{"compound": "amorphous Si₃N₄ bearing 4.3 NH₂ groups and 4.3 NH groups per square nanometer", "system": "C atom (in C4F5; bonded to 2 C and F; C-C 1.33 to 1.43 Å, C-F 1.37 Å) of reacted hexafluorobutadiene (split into C4F5 (on N) and F (on Si)), 0.86 nm⁻² coverage", "method": "PBEsol ΔSCF on r²SCAN+rVV10 geometries", "remark": "not checked against measurements; one small patch, and a learned potential made the glass; the surface is metastable, as it has a lower form; other products may be lower; less sure, as electrons probably drifted into a level that the hole pulls down", "core-level C 1s binding-energy shift (relative to C bonded to 2 C and F in gaseous C4F6) [eV]": -2.70}
{"compound": "a-SiO₂ (4.1 OH/nm²)", "system": "C atom (in C4H8O; bonded to H, O and C, and to O of the surface) of reacted butanal (inserted into a surface Si-O bond), 0.69 nm⁻² coverage", "method": "PBEsol ΔSCF on r²SCAN+rVV10 geometries", "remark": "not checked against measurements; one small patch, and a learned potential made the glass; the surface is metastable, as it has a lower form; other products may be lower", "core-level C 1s binding-energy shift (relative to C bonded to H, O and C in gaseous butanal) [eV]": 0.32}
{"compound": "elemental silicon (Si)", "system": "C substitutional paired with the F interstitial, charge +1, atom: C with 4 Si at 1.93 to 2.04 Å, part of the defect", "method": "PBEsol ΔSCF on r²SCAN geometries", "remark": "such values missed their lab check; one k-point can split like atoms by about 0.3 eV", "C 1s core-level binding energy shift relative to substitutional C on the Si site in charge state 0 [eV]": 0.28}
{"compound": "4H-SiC", "space_group": "P63mc", "system": "vacancy of C next to a vacancy of C, 4H polytype, charge -2, on the C site with 4 Si at 1.89 Å, atom: C with 4 Si at 1.84 to 1.89 Å, 3.2 Å from the defect", "method": "HSE06 ΔSCF on r²SCAN geometries", "remark": "such values missed their lab check", "ΔE_B(C 1s) relative to the same site in the perfect lattice [eV]": -1.16, "C 1s core-level binding energy shift relative to the average over C sites in the perfect crystal [eV]": -1.18}
{"compound": "bare Ru(0001)", "system": "C atom (bonded to 3 H and O; one of 4 alike) of intact adsorbed Hf(OMe)4, coverage 0.99 per nm²", "method": "r²SCAN ΔSCF on r²SCAN+rVV10 geometries", "remark": "not checked against measurements; the hole is probably overscreened in this small cell; a charge-transfer final state, so the main line may lie higher", "core-level C 1s binding-energy shift (relative to C bonded to 3 H and O in gaseous Hf(OMe)4, after adding the adsorbate-free surface's work function) [eV]": -0.28, "final-state (screening) part of the C 1s shift (relative to C bonded to 3 H and O in gaseous Hf(OMe)4, after adding the adsorbate-free surface's work function) [eV]": -1.45}
{"compound": "bare amorphous InGaZnO4", "system": "C atom (bonded to 3 H and Al; C-Al 2.03 Å) of intact adsorbed AlMe3, coverage 0.86 per nm²", "method": "PBEsol ΔSCF on r²SCAN+rVV10 geometries", "remark": "not checked against measurements; one small patch, and a learned potential made the glass; at best metastable, as a reacted form is lower", "C 1s XPS chemical shift vs. gas-phase Al(CH3)3 (its C bonded to 3 H and Al) [eV]": 0.06}
{"compound": "clean Mo(110)", "system": "C atom (in C2H6Al; bonded to 3 H and Al) of the adsorbed product of the step AlMe3 → AlMe2* + Me*, 0.89 nm⁻² coverage", "method": "RPBE ΔSCF on r²SCAN+rVV10 geometries", "remark": "not checked against measurements; the product may have lower forms", "C 1s binding energy plus the adsorbate-free surface's work function, minus the 1s binding energy of C bonded to 3 H and Al in gaseous AlMe3 [eV]": -1.59}
{"compound": "p(2×2)-O/Ir(111) (0.25 ML, fcc hollow)", "system": "C atom (bonded to H, C and N, and to Ir of the surface) of intact adsorbed pyrrole, 0.98 nm⁻² coverage", "method": "RPBE ΔSCF on r²SCAN+rVV10 geometries", "remark": "not checked against measurements; a bond of the surface opens", "core-level C 1s binding-energy shift (relative to C bonded to H, N and C in gaseous pyrrole, after adding the adsorbate-free surface's work function) [eV]": -0.09}
{"compound": "AlN(0001) with 0.75 ML NH₂ and 0.25 ML NH₃ together capping every top Al atom", "system": "C atom (in CHF2; bonded to H and 2 F, and to N of the surface) of reacted CF2 (turned into CHF2 (with H from the slab, on N)), 1.00 nm⁻² coverage", "method": "PBEsol ΔSCF on r²SCAN+rVV10 geometries", "remark": "not checked against measurements; the slab has an unscreened polarization field; other products may be lower", "ΔBE(C 1s) vs. gas-phase CF₂ (reference C bonded to 2 F) [eV]": -4.56}
{"compound": "clean GaAs(110) slab", "system": "C atom (bonded to 3 H and C) of intact adsorbed acetic acid, 0.74 nm⁻² coverage", "method": "PBEsol ΔSCF on r²SCAN+rVV10 geometries", "remark": "not checked against measurements", "C 1s binding energy shift relative to C bonded to 3 H and C in gas-phase AcOH [eV]": -0.82}
{"compound": "nitrided 4H-SiC/SiO₂ stack with (0001) and (000-1) interfaces", "system": "C atom (bonded to 1 H at 1.11 Å and 3 Si at 1.90 to 1.97 Å; bonded to the added H; 3.8 Å into the 4H-SiC from the interface at the Si face (0001) of 4H-SiC) at interstitial H (charge +1; 4.5 Å into the 4H-SiC from the interface at the Si face (0001) of 4H-SiC) in a stack", "method": "HSE06 ΔSCF", "remark": "atoms' shifts narrowly missed their lab check; one small model of the interface", "C 1s XPS peak shift toward higher binding energy relative to the mean line inside defect-free 4H-SiC [eV]": 1.60}
{"compound": "clean W(110)", "system": "C atom (in CO; bonded to O, and to 4 W of the surface) of the adsorbed product of the step CoCp(CO)2 → Co(C5H5)(CO)* + CO*, 0.88 nm⁻² coverage", "method": "r²SCAN ΔSCF on r²SCAN+rVV10 geometries", "remark": "not checked against measurements; the product may have lower forms", "C 1s core-level shift relative to C bonded to O and Co in gas-phase CoCp(CO)2, after adding the work function of the adsorbate-free surface [eV]": -3.15, "initial-state part of the C 1s shift (relative to C bonded to O and Co in gaseous CoCp(CO)2, after adding the adsorbate-free surface's work function) [eV]": 0.30, "final-state (screening) part of the C 1s shift (relative to C bonded to O and Co in gaseous CoCp(CO)2, after adding the adsorbate-free surface's work function) [eV]": -3.45}
{"compound": "clean NiSi(010) (Pnma setting, b the shortest axis)", "system": "C atom (bonded to F, and to 2 Si and Ni of the surface) of intact adsorbed CF, 0.89 nm⁻² coverage", "method": "PBEsol ΔSCF on r²SCAN+rVV10 geometries", "remark": "not checked against measurements; the thin slab distorts; the surface is metastable, as it has a lower form; a bond of the surface opens", "C 1s CLS relative to C coordinated to 4 H in an isolated CH₄ molecule, with the pre-adsorption surface work function added [eV]": -1.59}
{"compound": "(1̄11)-oriented monoclinic HfO₂ after surface hydroxylation (2.3 × 10¹⁴ terminal and 2.3 × 10¹⁴ bridging OH groups/cm²)", "system": "C atom (in C9H24HfN3; bonded to 3 H and N; one of 3 alike) of the adsorbed product of the step O-H* + Hf(NEtMe)4 → O-Hf(NEtMe)3* + HNEtMe, 0.76 nm⁻² coverage", "method": "PBEsol ΔSCF on r²SCAN+rVV10 geometries", "remark": "not checked against measurements; the product may have lower forms", "XPS chemical shift of C 1s referenced to C bonded to 3 H and one N in TEMAHf vapor [eV]": -0.07}
{"compound": "bare Co(0001)", "system": "C atom (in C7H10Pt; bonded to H and 2 C, and to 2 Co of the surface) of reacted Pt(MeCp)Me3 (split into C7H10Pt (on Co) and 2 × CH3 (on Co)), coverage 1.19 per nm²", "method": "RPBE ΔSCF on r²SCAN+rVV10 geometries", "remark": "not checked against measurements; other products may be lower", "core-level C 1s binding-energy shift (relative to C bonded to H, 2 C and Pt in gaseous Pt(MeCp)Me3, 1.41, 1.43 and 2.33 Å from its heavy neighbours, after adding the adsorbate-free surface's work function) [eV]": -1.14}
{"compound": "Si-terminated bare CoSi₂(111) surface (outermost trilayer Si-Co-Si)", "system": "C atom (in C2H5; bonded to 2 H and C, and to Si of the surface) of reacted GaEt3 (split into C4H10Ga (on Co and Si) and C2H5 (on Si)), 0.91 nm⁻² coverage", "method": "PBEsol ΔSCF on r²SCAN+rVV10 geometries", "remark": "not checked against measurements; other products may be lower", "core-level C 1s binding-energy shift (relative to C bonded to 2 H, C and Ga in gaseous GaEt3, after adding the adsorbate-free surface's work function) [eV]": -0.98}
{"compound": "clean RuAl(110) slab", "system": "C atom (bonded to 2 H, C and Ru; one of 2 alike) of intact adsorbed tricarbonyl(2,3-dimethylbutadiene)ruthenium, 1.00 nm⁻² coverage", "method": "r²SCAN ΔSCF on r²SCAN+rVV10 geometries", "remark": "not checked against measurements; at best metastable, as a reacted form is lower", "core-level C 1s binding-energy shift (relative to C bonded to 2 H, C and Ru in gaseous Ru(dmbd)(CO)3, after adding the adsorbate-free surface's work function) [eV]": -1.43, "initial-state part of the C 1s shift (relative to C bonded to 2 H, C and Ru in gaseous Ru(dmbd)(CO)3, after adding the adsorbate-free surface's work function) [eV]": 0.56, "final-state (screening) part of the C 1s shift (relative to C bonded to 2 H, C and Ru in gaseous Ru(dmbd)(CO)3, after adding the adsorbate-free surface's work function) [eV]": -1.99}
{"compound": "α-aluminium oxide", "system": "C interstitial, charge +2, atom: C with 3 O at 1.42 to 1.51 Å and 1 Al at 1.98 Å, part of the defect", "method": "HSE06 ΔSCF on r²SCAN geometries", "remark": "such values missed their lab check; metastable, as the same atoms form a lower defect", "C 1s core-level binding energy shift relative to substitutional C on the Al site in charge state +1 [eV]": -2.84}
{"compound": "clean wz-ZnO(101̄0) surface", "system": "C atom (in C2H6N; bonded to 3 H and N; C-N 1.42 Å) of the adsorbed product of the step Hf(NMe2)4 → Hf(NMe2)3* + NMe2*, 0.75 nm⁻² coverage", "method": "PBEsol ΔSCF on r²SCAN+rVV10 geometries", "remark": "not checked against measurements; the product may have lower forms", "C 1s CLS vs. the C site with one N and 3 H as bonded neighbours in gas-phase TDMAHf [eV]": -0.64}
{"compound": "clean Rh(111)", "system": "C atom (bonded to 3 H and N; one of 8 alike) of intact adsorbed Hf(NMe2)4, 1.01 nm⁻² coverage", "method": "PBEsol ΔSCF on r²SCAN+rVV10 geometries", "remark": "not checked against measurements", "C 1s core-level shift relative to C bonded to 3 H and N in gas-phase Hf(NMe2)4 (adsorbate-free surface's work function added) [eV]": -0.27}
{"compound": "zinc-blende ZnS(110), with one H2S for each top Zn, a third of them split into SH and H", "system": "C atom (in C6H18HfN3; bonded to 3 H and N; one of 6 alike) of the adsorbed product of the step S-H* + Hf(NMe2)4 → S-Hf(NMe2)3* + HNMe2, coverage 0.82 per nm²", "method": "HSE06 ΔSCF on r²SCAN+rVV10 geometries", "remark": "not checked against measurements; the surface is metastable, as it has a lower form; the product may have lower forms", "C 1s CLS vs. the C site with one N and 3 H as bonded neighbours in gas-phase TDMAHf [eV]": -0.78}
{"compound": "bare TiSi₂ (001) substrate (C54 phase)", "system": "C atom (in C2H6Ga; bonded to 3 H and Ga, and to Ti of the surface; one of 2 alike) of reacted GaMe3 (split into C2H6Ga (on Si and Ti) and CH3 (on Si and Ti)), 0.64 nm⁻² coverage", "method": "PBEsol ΔSCF on r²SCAN+rVV10 geometries", "remark": "not checked against measurements; the thin slab distorts; the surface is metastable, as it has a lower form; other products may be lower", "C 1s XPS chemical shift vs. gas-phase Ga(CH3)3 (C bonded to 3 H and Ga) after adding the surface's pre-adsorption work function [eV]": -1.33}
{"compound": "bare monoclinic ZrO2(-111)", "system": "C atom (bonded to O and Mo, and to O of the surface) of intact adsorbed Mo(CO)6, coverage 0.75 per nm²", "method": "PBEsol ΔSCF on r²SCAN+rVV10 geometries", "remark": "not checked against measurements", "core-level C 1s binding-energy shift (relative to C bonded to O and Mo in gaseous hexacarbonylmolybdenum) [eV]": -1.41}